Calculated properties

Formula	Space group	System	Functional	Remark	Result
LaAs$_{2}$	P2$_{1}$/c, monoclinic	(001)-oriented surface, 20.3 Å thick layer	BLYP	-	ionization potential 3.31 eV
Sr$_{2}$TiPtO$_{6}$	I4/m, tetragonal	(100)-oriented surface, 8.2 Å thick layer	HSE06	-	calculated band gap 1.51 eV
MnNi$_{3}$	P6$_{3}$/mmc, hexagonal	(0001)-oriented surface, 6.1 Å thick layer	HISS	doubtful	density of states within about 0.2 eV of the Fermi level 0.169 states/eV per atom; spin polarisation near the Fermi level 10.20 %
Cu4Al	P21/m	-	TM	-	density of states within about 0.2 eV of the Fermi level 0.300 states/eV per atom